compound	space group	method	average DOS within approximately ±0.2 eV of the Fermi level [states/eV per atom]	mean Fermi velocity ⟨v$_F$⟩ [10⁵ m/s]	intraband plasma frequency ω$_p$ (isotropic average) [eV]	ħω_p,ab [eV]	Drude ħω_p (c-axis component) [eV]	direction-averaged ρλ [10⁻¹⁶ Ω m²]
ScAl$_2$	P6/mmm	r²SCAN	0.351	6.106	4.699	3.824	6.083	15.91